Calculated properties

According to N12, Al$_2$B$_4$N$_5$Sb (R3) has a mean electron effective mass of 1.43 electron masses.
According to r2SCAN, Cs$_2$Pb$_2$O$_3$ (R$\bar{3}$m) has a mean electron effective mass of 0.34 electron masses.